Computed values

formula & method & remark & distance to the nearest Al atom (at its lowest site) [Å] & height above the clean surface's outermost atom (at its lowest site) [Å] & magnitude of its Hirshfeld spin moment (at its lowest site) [μB] \\
\hline
single Cu adatom on Al(111) with Ag in a quarter of its top layer & r²SCAN+rVV10 & the added element's arrangement is assumed & 2.38 & 1.65 & 0.00 \\